First-principles data

Task: estimate the r2SCAN+rVV10//rev-vdW-DF2 result for L10 PtZn [P4/mmm] (remark: not checked against measurements).
Answer: Δ_fH at T = 298 K within the harmonic approximation -0.629 eV/atom

Task: estimate the optB88-vdW//rev-vdW-DF2 result for Ni4B3 [Pnma] (remark: not checked against measurements).
Answer: Δ_fH at T = 298 K within the harmonic approximation -0.245 eV/atom

Q: What does optB88-vdW//rev-vdW-DF2 give for hexagonal WC [P-6m2] (remark: not checked against measurements)?
A: The Δ_fH at T = 298 K within the harmonic approximation is -0.212 eV/atom.

Task: estimate the RPBE//rev-vdW-DF2 result for Nb3Cl7 [Cmce] (remark: not checked against measurements).
Answer: heat of formation at 298 K from solid niobium and Cl2 gas at 1 bar, with harmonic phonons -1.179 eV/atom

Task: estimate the r2SCAN+rVV10//rev-vdW-DF2 result for anti-CdI2-type Ti2O (remark: not checked against measurements).
Answer: heat of formation at 298 K from solid titanium and O2 gas at 1 bar, with harmonic phonons -2.036 eV/atom

Q: What does optB88-vdW//rev-vdW-DF2 give for antifluorite Rh2P (remark: not checked against measurements)?
A: The ΔH_f(298 K) from Rh(s) and P(s, black), harmonic approximation is -0.684 eV/atom.

Task: estimate the optB88-vdW//rev-vdW-DF2 result for ScI3 [R-3] (remark: not checked against measurements).
Answer: heat of formation at 298 K from solid scandium and I2 gas at 1 bar, with harmonic phonons -1.648 eV/atom

Task: estimate the r2SCAN+rVV10//rev-vdW-DF2 result for β-PdCl2 [R-3] (remark: not checked against measurements; counts from a falsely ferromagnetic state of an element; has imaginary modes).
Answer: heat of formation at 298 K from solid palladium and Cl2 gas at 1 bar, with harmonic phonons -0.693 eV/atom

Q: What does r2SCAN+rVV10//rev-vdW-DF2 give for monoclinic RhZn13 [C2/m] (remark: not checked against measurements)?
A: The Δ_fH at T = 298 K within the harmonic approximation is -0.141 eV/atom.

Q: What does optB88-vdW//rev-vdW-DF2 give for MoZn6 [Fm-3m] (remark: not checked against measurements)?
A: The Δ_fH at T = 298 K within the harmonic approximation is -0.046 eV/atom.

Q: What does RPBE//rev-vdW-DF2 give for hexagonal WAl5 [P6322]?
A: The Δ_fH at T = 298 K within the harmonic approximation is -0.147 eV/atom.

Q: What does optB88-vdW//rev-vdW-DF2 give for rock-salt ScP [Fm-3m] (remark: not checked against measurements)?
A: The ΔH_f(298 K) from Sc(s) and P(s, black), harmonic approximation is -1.614 eV/atom.

Task: estimate the r2SCAN+rVV10//rev-vdW-DF2 result for C40 VSi2 [P6222].
Answer: Δ_fH at T = 298 K within the harmonic approximation -0.490 eV/atom

Q: What does r2SCAN+rVV10//rev-vdW-DF2 give for trigonal Ti3O [P-31c] (remark: not checked against measurements)?
A: The heat of formation at 298 K from solid titanium and O2 gas at 1 bar, with harmonic phonons is -1.571 eV/atom.

Q: What does RPBE//rev-vdW-DF2 give for tetragonal Zr3P [P42/n] (remark: not checked against measurements)?
A: The ΔH_f(298 K) from Zr(s) and P(s, black), harmonic approximation is -0.866 eV/atom.

Q: What does RPBE//rev-vdW-DF2 give for tetragonal Zr2Si [I4/mcm]?
A: The Δ_fH at T = 298 K within the harmonic approximation is -0.774 eV/atom.

Q: What does RPBE//rev-vdW-DF2 give for triclinic RuP3 [P-1] (remark: not checked against measurements)?
A: The ΔH_f(298 K) from Ru(s) and P(s, black), harmonic approximation is -0.525 eV/atom.

Task: estimate the optB88-vdW//rev-vdW-DF2 result for Nb3P [P42/n] (remark: not checked against measurements).
Answer: ΔH_f(298 K) from Nb(s) and P(s, black), harmonic approximation -0.622 eV/atom

Task: estimate the rev-vdW-DF2 result for Ni3Si2 [Cmcm].
Answer: Δ_fH at T = 298 K within the harmonic approximation -0.504 eV/atom

Q: What does r2SCAN+rVV10//rev-vdW-DF2 give for ScZn2 [P63/mmc] (remark: not checked against measurements; counts from a magnetic state of an element, which rev-vdW-DF2 finds nonmagnetic)?
A: The Δ_fH at T = 298 K within the harmonic approximation is -0.401 eV/atom.

Q: What does r2SCAN+rVV10//rev-vdW-DF2 give for hP12-WB2 (remark: not checked against measurements)?
A: The Δ_fH at T = 298 K within the harmonic approximation is -0.348 eV/atom.

Q: What does rev-vdW-DF2 give for Co2Zn11 [I-43m] (remark: not checked against measurements)?
A: The Δ_fH at T = 298 K within the harmonic approximation is -0.085 eV/atom.

Q: What does rev-vdW-DF2 give for Pd5Al [Pnma] (remark: counts from a falsely ferromagnetic state of an element)?
A: The Δ_fH at T = 298 K within the harmonic approximation is -0.459 eV/atom.

Q: What does r2SCAN+rVV10//rev-vdW-DF2 give for V2B3 [Cmcm] (remark: not checked against measurements)?
A: The Δ_fH at T = 298 K within the harmonic approximation is -0.864 eV/atom.